- ZrTiH4 in C2/m, neutral Ti vacancy, 24-atom cell: WC (remark: doubtful: the average over energy may be far from the value at the Fermi level itself, and can even change the other way) average DOS within approximately ±0.4 eV of the Fermi level 0.304 states/eV per atom
- MoTe2 in P21/m, As substituting for Te (site 2 of 4), 6.25% As: r2SCAN+D3(BJ) average DOS within approximately ±0.4 eV of the Fermi level 0.304 states/eV per atom
- TiTaCo6 in No. 123: DFT (PBE) average DOS within approximately ±0.4 eV of the Fermi level 1.152 states/eV per atom
- Si2CGe in P3m1, Bi substituting for Ge, 1 in 9: DFT (PBE) average DOS within approximately ±0.4 eV of the Fermi level 0.265 states/eV per atom
- L12 ScPd3 in Pm-3m, neutral Sc vacancy, 32-atom cell: DFT (PBEsol) (remark: doubtful) average DOS within approximately ±0.4 eV of the Fermi level 0.729 states/eV per atom
- rutile CrO2 in P42/mnm, neutral O interstitial, 24-atom cell: LAK average DOS within approximately ±0.4 eV of the Fermi level 0.252 states/eV per atom, spin polarisation of the electronic states near the Fermi level 100 %, net magnetic moment of the simulation cell (spin only) 16 Bohr magnetons, maximum local spin moment 2.415 Bohr magnetons
- NaIn2 in No. 191: r2SCAN meta-GGA average DOS within approximately ±0.4 eV of the Fermi level 0.374 states/eV per atom
- HfAl3 in C2/m: DFT-LDA average DOS within approximately ±0.4 eV of the Fermi level 0.271 states/eV per atom
- Nb3Mo3C5N in P31m, Bi substituting for Nb, 11.1% Bi: DFT-LDA (remark: doubtful: the result may owe much to the strain of another method's geometry) average DOS within approximately ±0.4 eV of the Fermi level 0.453 states/eV per atom
- Ta2WMoN4 in P-6m2, neutral Mo vacancy, 32-atom cell: DFT (PBE) average DOS within approximately ±0.4 eV of the Fermi level 0.366 states/eV per atom
- ordered W0.75Mo0.25N in No. 8, boron at the nitrogen position (next to 6 W), 1 in 12: DFT (PBE) average DOS within approximately ±0.4 eV of the Fermi level 0.491 states/eV per atom
- La2Sb in No. 139, bismuth at the antimony position, 1 in 10: DFT (PBEsol) average DOS within approximately ±0.4 eV of the Fermi level 1.168 states/eV per atom
- LaCu2Sn2 in No. 129: WC average DOS within approximately ±0.4 eV of the Fermi level 0.373 states/eV per atom
- Ni5Au7AgIn3 in No. 38: r2SCAN meta-GGA average DOS within approximately ±0.4 eV of the Fermi level 0.572 states/eV per atom
- RuRh in No. 166: TPSS average DOS within approximately ±0.4 eV of the Fermi level 1.138 states/eV per atom
- LiFeP in No. 129, platinum at the iron position, 1 in 8: vdW-DF-cx average DOS within approximately ±0.4 eV of the Fermi level 0.398 states/eV per atom
- HfZr5N6 in No. 187, neutral vacant zirconium site (site 1 of 3), 36-atom cell: DFT (PBE) average DOS within approximately ±0.4 eV of the Fermi level 0.273 states/eV per atom
- PdTa2S3Se3, 2D slab: DFT (PBEsol) average DOS within approximately ±0.4 eV of the Fermi level 0.159 states/eV per atom
- AuCr2GaO4 in No. 12, rhodium at the chromium position, under -1% of biaxial strain in the (001) plane (on the ordered crystal's own axes), 12.5% Rh: optB88-vdW (remark: not the ground state) average DOS within approximately ±0.4 eV of the Fermi level 0.205 states/eV per atom, spin polarisation of the electronic states near the Fermi level 20.38 %, net magnetic moment of the simulation cell (spin only) 20.09 Bohr magnetons, maximum local spin moment 2.645 Bohr magnetons
- NbMoRu6 in No. 123, neutral carbon at an interstitial site, under +2% of biaxial strain in the (001) plane, 32-atom cell: DFT-LDA average DOS within approximately ±0.4 eV of the Fermi level 0.919 states/eV per atom
- TiTaAl4 in No. 74, neutral vacant titanium site, 24-atom cell: DFT (PBE) average DOS within approximately ±0.4 eV of the Fermi level 0.419 states/eV per atom
- Ti2Fe4SnC in No. 123: DFT-LDA average DOS within approximately ±0.4 eV of the Fermi level 0.582 states/eV per atom
- NbWSe4 in No. 187, vanadium at the tungsten position, 1 in 4: PBE+D3(BJ) (remark: doubtful) average DOS within approximately ±0.4 eV of the Fermi level 0.526 states/eV per atom
- NbW2MoS8 in Pmm2, neutral Mo-on-W antisite (site 2 of 2), 24-atom cell: GFN1-xTB (tight binding) average DOS within approximately ±0.4 eV of the Fermi level 0.321 states/eV per atom